DFT results

| compound | space group | system | theory | remark | result |
|---|---|---|---|---|---|
| cubic tantalum(IV) carbide (TaC) | Fm-3m | Zn in solid solution, chemical-potential range limited by precipitation of the pure elements or by vacancies forming spontaneously, without other compounds as competing phases | optB86b-vdW on r2SCAN geometries | the same calculation in r2SCAN missed its lab check | activation energy for C-vacancy-mediated diffusion at equilibrium under Ta-rich conditions, referenced to the most stable site 3.70 eV; activation energy for C-vacancy-mediated diffusion at equilibrium under C-rich conditions, referenced to the most stable site 5.49 eV |
| cubic titanium(IV) carbide (TiC) | Fm-3m | Ag in solid solution, chemical-potential range limited by precipitation of the pure elements or by vacancies forming spontaneously, without other compounds as competing phases | PBEsol on r2SCAN geometries | the same calculation in r2SCAN missed its lab check | activation energy for C-vacancy-mediated diffusion at equilibrium under Ti-rich conditions, referenced to the most stable site 2.86 eV; activation energy for C-vacancy-mediated diffusion at equilibrium under C-rich conditions, referenced to the most stable site 3.53 eV |